First-principles data

Y$_{3}$Ni$_{2}$Zn$_{3}$ [P-62m]; r2SCAN meta-GGA; density of states within about 0.2 eV of the Fermi energy 0.630 states/eV per atom
Zr$_{3}$C [P6$_{3}$22]; r2SCAN+rVV10; calculated bandgap energy 0.00 eV